Simulation summary

WIr5Ga4 [P4/mmm] was studied in r²SCAN, where its density of states at the Fermi level with spin-orbit coupling equals 0.34 per eV per atom.

Within r²SCAN, La3Pt3Al8 [C2/m] is found to have a density of states at the Fermi level with spin-orbit coupling of 0.44 per eV per atom and a spin-orbit-corrected cohesive energy E_coh of 4.84 eV atom⁻¹.

MgHf2Zn6 [P6/mmm] was studied in r²SCAN, where its density of states at the Fermi level with spin-orbit coupling equals 0.34 per eV per atom and its spin-orbit-corrected cohesive energy E_coh equals 2.73 eV atom⁻¹.

Within r²SCAN, Hf2TiNiIr2Al3 [Amm2] is found to have a density of states at the Fermi level with spin-orbit coupling of 0.17 per eV per atom and a spin-orbit-corrected cohesive energy E_coh of 5.86 eV atom⁻¹.